DFT results

amorphous Ga-Zn-O with Ga:Zn = 1:1, Zn atom (bonded to 5 O; to 4 O without the defect; 2.66 Å from the defect) at interstitial H (charge -1; as a hydroxyl; nearest metals Zn at 2.5 Å, Ga at 2.6 Å, Ga at 2.6 Å, Zn at 2.7 Å and Zn at 2.9 Å) by HSE06 on r2SCAN geometries (remark: such values missed their lab check; a learned potential made the glass; metals trap two of the electrons) → C_Q (e²qQ/h) of ⁶⁷Zn 19.9 MHz
amorphous oxide with a metal composition of In:Ga:Zn = 2:1:3, Zn atom (bonded to 4 O; 3.79 Å from the defect) at an O vacancy (charge +2; the missing O was bonded to 3 In and 1 Zn; nearest metals In at 2.3 Å, In at 2.3 Å, In at 2.4 Å, Zn at 2.8 Å and Zn at 3.3 Å) by HSE06 on r2SCAN geometries (remark: such values missed their lab check; a learned potential made the glass) → C_Q (e²qQ/h) of ⁶⁷Zn 19.4 MHz
amorphous oxide with a metal composition of In:Ga:Zn = 1:3:6, Zn atom (bonded to 4 O; to 5 O without the defect; 3.13 Å from the defect) at interstitial H (charge +1; as a hydroxyl; nearest metals Ga at 2.4 Å, Zn at 2.6 Å, Zn at 2.6 Å, Ga at 2.8 Å and Zn at 3.1 Å) by HSE06 on r2SCAN geometries (remark: such values missed their lab check; a learned potential made the glass) → C_Q (e²qQ/h) of ⁶⁷Zn 15.7 MHz
amorphous In-Zn oxide (In:Zn = 1:3), Zn atom (bonded to 4 O and 1 H; to 4 O without the defect; 1.93 Å from the defect) at interstitial H (charge -1; as H on metal; nearest metals Zn at 1.6 Å, Zn at 1.9 Å, In at 2.2 Å, Zn at 3.0 Å and Zn at 3.1 Å) by HSE06 on r2SCAN geometries (remark: such values missed their lab check; a learned potential made the glass; usually not the lowest form at this charge) → C_Q (e²qQ/h) of ⁶⁷Zn 24.0 MHz
amorphous In-Zn-O with In:Zn = 2:1, Zn atom (neighbours O at 1.97, 2.00 and 2.03 Å; H at 1.62 Å; nearest metal Zn at 2.70 Å; 1.62 Å from the defect) at an O vacancy holding one H (charge -1; as H on metal; the missing O was bonded to 2 In and 2 Zn; nearest metals Zn at 2.1 Å, Zn at 2.2 Å, In at 2.5 Å, In at 2.5 Å and In at 3.2 Å) by HSE06 on r2SCAN geometries (remark: such values missed their lab check; a learned potential made the glass; the structure isn't a minimum in HSE06; it may ionize in a larger cell; metals trap two of the electrons, and in HSE06 such forms are almost never as stable as charge +1; includes a lasting rearrangement of the glass) → C_Q (e²qQ/h) of ⁶⁷Zn -19.4 MHz, asymmetry parameter η of the electric field gradient tensor 0.58
amorphous Ga-Zn-O with Ga:Zn = 1:2, Zn atom (bonded to 5 O; 3.97 Å from the defect) at an O vacancy (charge 0; the missing O was bonded to 3 Ga; nearest metals Ga at 1.4 Å, Ga at 1.7 Å, Ga at 2.4 Å, Zn at 3.4 Å and Zn at 3.7 Å) by LAK on r2SCAN geometries (remark: such values missed their lab check; a learned potential made the glass; includes a lasting rearrangement of the glass) → C_Q (e²qQ/h) of ⁶⁷Zn 29.7 MHz
amorphous In-Zn-O with In:Zn = 1:5, Zn atom (neighbours O at 1.93, 1.94, 1.97 and 2.09 Å; nearest metal Zn at 2.97 Å; 2.36 Å from the defect) at interstitial H (charge +1; as a hydroxyl; nearest metals Zn at 2.4 Å, Zn at 2.6 Å, Zn at 2.6 Å, Zn at 2.8 Å and Zn at 2.9 Å) by LAK on r2SCAN geometries (remark: such values missed their lab check; a learned potential made the glass; includes a lasting rearrangement of the glass) → C_Q (e²qQ/h) of ⁶⁷Zn 20.3 MHz, asymmetry parameter η of the electric field gradient tensor 0.22
amorphous Ga-Zn-O with Ga:Zn = 2:1, Zn atom (bonded to 4 O at 1.97 to 1.98 Å), pristine, quenched model 8 by r2SCAN with semicore states (remark: such values missed their lab check; a learned potential made the glass) → C_Q (e²qQ/h) of ⁶⁷Zn -10.4 MHz
amorphous In-Zn oxide (In:Zn = 1:2), Zn atom (bonded to 4 O; 2.73 Å from the defect) at an O vacancy with one H 2.5 Å away (charge -1; as H on metal; the missing O was bonded to 1 In and 3 Zn; the metals nearest to the vacant site are In at 1.6 Å, Zn at 1.8 Å, Zn at 1.8 Å, Zn at 2.1 Å and In at 3.4 Å) by LAK on r2SCAN geometries (remark: such values missed their lab check; a learned potential made the glass; it may ionize in a larger cell; metals trap two of the electrons, and in HSE06 such forms are almost never as stable as charge +1) → C_Q (e²qQ/h) of ⁶⁷Zn 24.4 MHz
amorphous Ga-Zn oxide (Ga:Zn = 1:5), Zn atom (bonded to 4 O; 3.78 Å from the defect) at an O vacancy (charge +2; the missing O was bonded to 1 Ga and 2 Zn; nearest metals Ga at 2.4 Å, Zn at 2.7 Å, Zn at 2.7 Å, Zn at 2.7 Å and Zn at 2.8 Å) by LAK on r2SCAN geometries (remark: such values missed their lab check; a learned potential made the glass) → C_Q (e²qQ/h) of ⁶⁷Zn 29.3 MHz
amorphous oxide with a metal composition of In:Ga:Zn = 1:1:4, Zn atom (bonded to 4 O; 3.86 Å from the defect) at an O vacancy with one H 4.2 Å away (charge -1; as H on metal; the missing O was bonded to 1 In and 3 Zn; the metals nearest to the vacant site are Ga at 1.5 Å, In at 1.8 Å, Zn at 2.5 Å, Zn at 2.6 Å and Zn at 3.3 Å) by LAK on r2SCAN geometries (remark: such values missed their lab check; a learned potential made the glass; metals trap two of the electrons, and in HSE06 such forms are almost never as stable as charge +1; the sign means little, as η is near 1) → C_Q (e²qQ/h) of ⁶⁷Zn 21.9 MHz
amorphous oxide with a metal composition of In:Ga:Zn = 2:1:2, Zn atom (bonded to 5 O; 3.19 Å from the defect) at interstitial H (charge -1; as a hydroxyl; nearest metals Zn at 2.5 Å, In at 2.8 Å, In at 3.0 Å, In at 3.1 Å and Zn at 3.2 Å) by r2SCAN meta-GGA (remark: such values missed their lab check; a learned potential made the glass; metals trap two of the electrons, and in HSE06 such forms are almost never as stable as charge +1) → C_Q (e²qQ/h) of ⁶⁷Zn 21.9 MHz, asymmetry parameter η of the electric field gradient tensor 0.09
amorphous oxide with a metal composition of In:Ga:Zn = 1:4:1, Zn atom (bonded to 4 O; 3.10 Å from the defect) at interstitial H (charge -1; as H on metal; nearest metals In at 1.9 Å, Ga at 1.9 Å, Zn at 2.6 Å, Ga at 2.8 Å and Zn at 3.1 Å) by HSE06 on r2SCAN geometries (remark: such values missed their lab check; a learned potential made the glass; usually not the lowest form at this charge; includes a lasting rearrangement of the glass) → C_Q (e²qQ/h) of ⁶⁷Zn 16.9 MHz
amorphous oxide with a metal composition of In:Ga:Zn = 5:1:6, Zn atom (bonded to 4 O; 2.38 Å from the defect) at interstitial H (charge -1; as a hydroxyl; nearest metals Zn at 2.4 Å, Zn at 2.4 Å, In at 2.6 Å, In at 2.7 Å and Ga at 3.1 Å) by r2SCAN meta-GGA (remark: such values missed their lab check; a learned potential made the glass; it may ionize in a larger cell; metals trap two of the electrons, and in HSE06 such forms are almost never as stable as charge +1) → C_Q (e²qQ/h) of ⁶⁷Zn 19.0 MHz, asymmetry parameter η of the electric field gradient tensor 0.51
a-InGaZnO4 model prepared by cooling at 3 K/ps, Zn atom (bonded to 5 O at 1.95 to 2.17 Å), pristine, quenched model 6 by r2SCAN with semicore states (remark: such values missed their lab check; a learned potential made the glass; the sign means little, as η is near 1) → C_Q (e²qQ/h) of ⁶⁷Zn 19.2 MHz
amorphous In-Ga-Zn oxide (In:Ga:Zn = 2:3:1), Zn atom (bonded to 4 O at 1.88 to 2.08 Å), defect-free, quenched sample 8 by r2SCAN with semicore states (remark: such values missed their lab check; a learned potential made the glass) → C_Q (e²qQ/h) of ⁶⁷Zn 23.4 MHz